When surface-bound SiH$_3$SiH$_2$SiH$_2$ on silicon-terminated C54-TiSi$_2$(111) is calculated with RPBE//rev-vdW-DF2 (remark: the same calculation in rev-vdW-DF2 missed its lab check), the E$_{form}$ using SiH$_4$ gas and H$_2$ gas as references is 0.43 eV.
We ran r²SCAN + T-matrix and Boltzmann transport on a substitutional Re dopant (Re$_{Si}$) in elemental silicon-I (defects of charge -1, ignoring scattering from mobile carriers) (remark: this method missed its lab check on dopants that give free carriers) and found that its lattice contribution to the thermal conductivity at 300 K with 1 × 10¹⁷ defects per cm³ is 163 W m⁻¹ K⁻¹, its κ$_{ph}$ (T = 300 K, n$_{def}$ = 1 × 10¹⁸ cm⁻³) is 154 W m⁻¹ K⁻¹, its κ$_L$ at 300 K with 1 × 10¹⁹ defects/cm³ is 120 W m⁻¹ K⁻¹ and its lattice thermal conductivity κ$_L$ (300 K, 1e20 defects/cm³) is 58.2 W m⁻¹ K⁻¹.
When an isolated Lu⁰–Bi⁰ atom pair (for the lowest-energy unrestricted determinant found) is calculated with scalar-relativistic PBE0 (remark: unlike r2SCAN's), the net number of unpaired electrons at 1.4 Å is 0.00.
We ran r²SCAN ΔSCF on r²SCAN+rVV10 geometries on a surface Cu atom (bonded to 9 Cu, and to Al of the adsorbate; level with the adsorbate-free surface's top heavy atom; one of 2 alike) beside intact adsorbed AlHMe2 on pristine Cu(111) (adsorbed at a surface density of 1.14 × 10¹⁴ per cm²) (remark: its lab check passed, but had no case like this) and found that its Cu 2p3/2 core-level binding energy relative to E$_F$ (calibrated against one experimental peak) is 932.71 eV, its E$_B$(Cu 2p3/2) − E$_B$(substrate Cu 2p3/2) is -0.10 eV, its initial-state Cu 2p3/2 chemical shift referenced to the substrate signal is -0.14 eV and its final-state (screening) contribution to the Cu 2p3/2 binding energy shift from the substrate line is 0.04 eV.
When the aqueous cleavage of the Si-N bond of SiF3-NHSiH3 (a cluster model of silicon nitride) by acetic acid (associative pathway, 3 additional explicit waters, etchant concentration 1 mol/L) is calculated with LC-ωPBE-D3(BJ)/SMD//B3LYP-D4 (remark: this method missed its lab check), the Gibbs free energy of the fifth transition state (Si–N bond cleavage) relative to the separated reactants at 25 °C is 22.1 kJ mol⁻¹ and the ΔG of the product complex vs. separated reactants (25 °C) is -25.5 kJ mol⁻¹.
We ran DFT (r2SCAN) on one carbon atom introduced into the amorphous TaN structure (in one cell, at the highest saddle of the easiest endless path, with nearby atoms N 1.37, Ta 2.04, Ta 2.26, Ta 2.27 Å away) (remark: a learned potential made the glass; no mode is imaginary here, as the unstable one also moves the host) and found that its lowest of the three C vibrational frequencies with host atoms fixed is 186 cm-1, its intermediate of the three vibrational eigenfrequencies of the C atom in a static host is 631 cm-1 and its highest of the three normal-mode frequencies of carbon in a rigid host is 954 cm-1.
We ran DFT (r2SCAN) on Au [Fm-3m] (in tension along [100], other stresses relaxed) and found that its tensile modulus at low strain is 29.4 GPa.
We ran r²SCAN+rVV10//rev-vdW-DF2 on the dissociation of adsorbed HCOOH into adsorbed CHOH and O on CO-precovered Rh(111) (6.0 CO per nm²) (simulation cell of 1.01 nm² in the surface plane) (remark: the same calculation in rev-vdW-DF2 missed its lab check on clean surfaces' barriers; the slab's lower magnetic state isn't used) and found that its forward activation barrier from the adsorbed reactant is 1.35 eV, its reverse activation barrier from the separately adsorbed products is 0.85 eV and its apparent activation energy relative to the gas-phase reactant is 0.13 eV.
When the gas-phase dissociation ZrCl(OH)2⁻ → Zr(OH)2⁻ + Cl is calculated with ωB97M-V//ωB97X-D3(BJ) (remark: not checked against measurements), the dissociation energy at 0 K is 5.46 eV.
When the dissociation of adsorbed CH$_3$CH(CH$_3$)CH$_3$ into adsorbed CH$_3$C(CH$_3$)CH$_3$ and H on the N/Ti-terminated TiN(100) surface is calculated with harmonic transition-state theory on r²SCAN+rVV10//rev-vdW-DF2 (remark: the same calculation in rev-vdW-DF2 missed its lab check on barriers), the log10 of the forward rate constant in s⁻¹ at 200 °C is -3.6, the log10 of the forward rate constant in s⁻¹ at 300 °C is -1.0, the log10 of the forward rate constant in s⁻¹ at 400 °C is 0.8, the log10 of the reverse rate constant in s⁻¹ at 300 °C, per site at unit coverages is 6.1 and the log10 of the reactive sticking probability at 300 °C is -12.2.
When the gas-phase reaction Co(CO)2(NO)(PEt3) → Co(CO)2(NO) + PEt3 is calculated with a collision-limit estimate on r²SCAN-D4//PBE0-D3(BJ) (remark: not checked against measurements; the functionals disagree widely; the program warned about an electronic state), the log₁₀ of the upper-bound high-pressure-limit rate coefficient in s⁻¹ at 200 °C is -4.5, the log₁₀ of the upper-bound high-pressure-limit rate coefficient in s⁻¹ at 300 °C is -0.2 and the log₁₀ of the upper-bound high-pressure-limit rate coefficient in s⁻¹ at 400 °C is 2.8.
When SiMe3Cl adsorbed on α-cristobalite SiO2(101) with 4.9 Si-CH3 per nm² (coverage 0.61 × 10¹⁴ cm⁻², molecular state) is calculated with RPA@PBEsol//r²SCAN+rVV10 (remark: not checked against measurements), the adsorbate binding energy E$_b$ (more negative = stronger binding) is -0.23 eV.
We ran HSE06 on r²SCAN geometries on an O atom (bonded to 2 In and 2 Zn at 1.98 to 2.18 Å) in amorphous In-Ga-Zn-O (In:Ga:Zn = 2:2:1) (pristine structure from quench run 8) (remark: such values missed their lab check; a learned potential made the glass) and found that its ¹⁷O QCC (C_Q) is 3.29 MHz.
When a Zn atom (with a share of the trapped electrons; neighbours O at 1.94 and 1.98 Å; nearest metal Ga at 2.43 Å; 1.22 Å from the defect) at an O vacancy holding one H (charge -1; as H on metal; the missing O was bonded to 2 Ga and 1 Zn; nearest metals Zn at 1.2 Å, Ga at 1.8 Å, Ga at 2.2 Å, Zn at 3.1 Å and Zn at 3.6 Å) in amorphous In-Ga-Zn-O (In:Ga:Zn = 1:3:2) is calculated with DFT (r2SCAN) (remark: not checked against measurements; a learned potential made the glass; metals trap two of the electrons, and in HSE06 such forms are almost never as stable as charge +1; includes a lasting rearrangement of the glass; without the cell's charged background, about 0.2 eV higher per unit of positive charge; with the core hole its sign may differ), the initial-state Zn 1s core-level shift (CLS) from the mean Zn binding energy in the defect-free film is 0.94 eV and the defect-induced initial-state shift in the Zn 1s binding energy of the same atom is 1.02 eV.
When polar orthorhombic (space group No. 29) ZrO$_2$ co-substituted with La (3.12% of cation sites) and Y (3.12% of cation sites) plus compensating O-site vacancies (1.56% of O sites) (0 GPa, one Zr$_{30}$LaYO$_{63}$ quasirandom supercell, spatially uniform +P to −P switching, tetragonal pathway) is calculated with DFT (LDA) (remark: not checked against measurements), the ferroelectric switching barrier is 33.3 meV per formula unit, the end-point energy difference of the switching path (final minus initial) at fixed dopant arrangement is 24.9 meV per formula unit and the spontaneous polarisation along c, taken as half the switched charge is 49.5 μC/cm2.
We ran DFT (r2SCAN) on a free-standing (0001) slab, 1.07 nm thick, of hexagonal ruthenium metal [P6$_3$/mmc, #194] (5-atomic-layer slab, ordered F adsorption on the top side at a coverage of 7.9 × 10¹⁴ atoms/cm², conduction along [1-100] at 300 K) (remark: not checked against measurements) and found that its width-normalized ballistic conductance at ΔE$_F$ = -0.2 eV is 18.2 G₀/nm, its width-normalized ballistic conductance at ΔE$_F$ = -0.1 eV is 20.0 G₀/nm, its width-normalized ballistic conductance at ΔE$_F$ = +0.1 eV is 21.1 G₀/nm and its width-normalized ballistic conductance at ΔE$_F$ = +0.2 eV is 21.2 G₀/nm.
When the reaction CH3O* → HCHO* + H* on Ni/Si-terminated NiSi(010) (axes b < a < c) is calculated with rev-vdW-DF2 (remark: this method missed its lab check), the forward activation barrier from the adsorbed reactant is 1.16 eV.
When the gas-phase ion-pair formation e⁻ + MoCp2(NH2)2 → MoCp2(NH2)⁺ + NH2⁻ + e⁻ is calculated with ωB97M-V//ωB97X-D3(BJ) (remark: not checked against measurements), the thermochemical onset at 0 K is 6.50 eV.
When an In atom (bonded to 5 O; 3.08 Å from the defect) at an O vacancy (charge +2; the missing O was bonded to 1 In, 2 Ga and 1 Zn; nearest metals In at 2.2 Å, Zn at 2.4 Å, Ga at 2.5 Å, Ga at 2.8 Å and In at 3.1 Å) in amorphous InGaZnO4 (cooled at 3 K/ps) is calculated with DFT (r2SCAN) (remark: such values missed their lab check, which had only other elements; a learned potential made the glass), the quadrupole coupling constant C_Q of ¹¹⁵In is -173 MHz and the electric field gradient asymmetry parameter is 0.38.
When a Mg substitutional on In (Mg$_{In}$) in bixbyite indium sesquioxide [Ia-3, #206] (minimum-energy configuration at every charge state) is calculated with DD-r²SCAN (remark: not checked against measurements), the lowest of the three principal elastic dipole components, charge -1, Fermi level pinned to the VBM (positive = lattice dilation) is -4.6 eV, the second-largest principal value of the elastic dipole tensor P$_{ij}$ at q = -1 with the Fermi level at the valence band edge (positive sign for expansion) is -4.6 eV and the largest eigenvalue of the defect force-dipole tensor at charge -1, with the Fermi level at the valence band edge (positive when the defect expands the lattice) is -3.7 eV.
We ran ωB97M-V/SMD//B3LYP-D4 on the first intermediate in the aqueous cleavage of the Si-N bond of Si(NH2)2-NH in the ring Si(NH2)2NH(SiH2NH)2 (a cluster model of silicon nitride) by acid hydrolysis with H3O⁺ (3 further explicit waters, etchant at 1 mol/L, associative path; at this point: adduct) and found that its Si-N WBO (bond to leaving group) is 0.70, its IAO partial charge of the central Si is 1.71 e, its IAO atomic charge on the departing N atom is -1.17 e and its bond order (Wiberg) of the new Si–O linkage is 0.39.
We ran DFT (LDA) on layered hexagonal AlN doped with 41.7 cat% Gd, held flat (stress-free, Al$_{28}$Gd$_{20}$N$_{48}$ SQS supercell, one configuration) (remark: not checked against measurements) and found that its energy relative to the wurtzite phase is 169.9 meV per formula unit.
When the conversion of MoNF$_3$* and H* to MoNF$_2$* and HF* on the mixed Mo–N termination of β-Mo$_2$N(001) is calculated with harmonic transition-state theory on rev-vdW-DF2 (remark: this method missed its lab check on barriers), the log10 of the forward reaction rate per site in s⁻¹ at unit coverages and 200 °C is -10.4, the log10 of the forward reaction rate per site in s⁻¹ at unit coverages and 300 °C is -6.1, the log10 of the forward reaction rate per site in s⁻¹ at unit coverages and 400 °C is -3.1 and the log10 of the reverse rate constant in s⁻¹ at 300 °C, per site at unit coverages is 10.3.
We ran PBEsol ΔSCF on r²SCAN+rVV10 geometries on a surface Ir atom (bonded to H and 9 Ir; level with the adsorbate-free surface's top heavy atom; one of 6 alike) beside reacted RuCp2 (split into C10H8Ru (on Ir) and 2 × H (on Ir)) on bare Ir(111) (coverage 0.98 per nm²) (remark: its lab check passed, but had no case like this; other products may be lower) and found that its Ir 4f7/2 core-level binding energy relative to E$_F$ (calibrated against one experimental peak) is 60.35 eV and its E$_B$(Ir 4f7/2) − E$_B$(substrate Ir 4f7/2) is -0.46 eV.